Simulation summary

Crystal & Case & Theory & Remark & Result \\
\hline
Si$_{27}$C$_{18}$O$_{45}$H$_{54}$ model of porous organosilicate glass (SiCOH) with two methyls for every three silicon atoms & reaction Si-CH3 + H2 → Si-H + CH4 of one molecule with one Si-CH3 bond, single typical site: bond length 1.84 Å, Si under attack with 3 O and 1 C neighbors, departing C with 3 H and 1 Si neighbors and angles to the bond of 111°, 111° and 111° & r²SCAN on r²SCAN+rVV10 geometries & the same calculation in r2SCAN+rVV10 missed its lab check on reaction energies; the glass is a bond-switching model & reaction energy (relative to the gas-phase molecule and pristine glass, by-product in the gas phase, negative if exothermic) -0.10 eV \\
the reaction CH3CNC* → CH2CNC* + H* on Rh(111) & - & optB88-vdW//rev-vdW-DF2 & not checked against measurements & energy change of the surface reaction, each species adsorbed on its own 0.10 eV \\
methylated amorphous SiO2 (a model of SiOCH), with 2.8 Si-CH3 and 1.4 OH per nm² & reaction O-H* + Ti(NMe2)4 → O-Ti(NMe2)3* + HNMe2 (Ti(NMe2)4 = tetrakis(dimethylamido)titanium), 1.45 nm² cell & HSE06-D3(BJ)//r²SCAN+rVV10 & not checked against measurements; one patch of a glass that a learned potential made; the slab may have a lower form & energy change of reaction from isolated reactants to adsorbed products -1.83 eV; overall reaction energy, separated reactants to separated products -1.56 eV; by-product desorption energy 0.27 eV \\
non-crystalline Y$_2$Si$_2$O$_7$ & reaction Y-O + H2O → Y-OH + H-O of one molecule with one Y-O bond, for one 2.19 Å Y–O linkage taken as typical, its attacked Y having 7 bonds to O and its outgoing O having 1 to Si and 2 to Y, at 108° and 141° to the linkage & PBE0-D3(BJ) on r²SCAN+rVV10 geometries & the same calculation in r2SCAN+rVV10 missed its lab check on reaction energies; a learned potential made the glass; other bonds change too; the search is unsure in glasses with a metal; the attacked bond doesn't fully break & product-state energy with the free molecule plus empty glass as the zero of energy (negative = more stable) 0.32 eV \\